{"compound": "tantalum disulfide", "system": "P dopant on a S site in a sheet, 1/24 substitution", "method": "PBE", "remark": "doubtful", "average DOS within approximately ±0.4 eV of the Fermi level [states/eV per atom]": 0.604}
{"compound": "W3MoS2O6", "space_group": "Cm", "method": "PBE+D3(BJ)", "hole effective mass (harmonic mean over directions) [m₀]": 0.635}
{"compound": "Ag4AuCuSn6", "space_group": "R-3", "method": "RPBE", "remark": "doubtful: it includes the strain energy of another functional's geometry", "enthalpy of mixing ΔH_mix from the R-3 end members Au5CuSn6 and Ag5CuSn6 [meV/atom]": 2.181}
{"compound": "Ta2NbGe6", "space_group": "C222", "method": "PET-OMAD-S (machine-learned potential)", "remark": "without LO-TO splitting", "ω_max(Γ) [cm⁻¹]": 255}
{"compound": "GaBNP", "space_group": "P-6m2", "method": "PBE+D3(BJ)", "calculated maximum bandgap in the neighbourhood of the Fermi energy [eV]": 0.282, "calculated occupied-unoccupied gap [eV]": 0.282}
{"compound": "MgCd3Zn2S6", "space_group": "C2", "method": "PBEsol", "CBM effective mass [m₀]": 0.16}
{"compound": "NbWS4", "space_group": "Cm", "method": "rev-vdW-DF2", "average DOS within approximately ±0.2 eV of the Fermi level [states/eV per atom]": 0.484}
{"compound": "CrTaS4", "space_group": "P-6m2", "system": "Mn dopant on a Cr site, 1/4 substitution", "method": "rev-vdW-DF2", "average DOS within approximately ±0.4 eV of the Fermi level [states/eV per atom]": 0.509, "DOS spin polarization near EF [%]": 10.99, "net spin magnetic moment per cell [μ_B]": 1.018, "max. atomic spin moment ms [μ_B]": 1.273}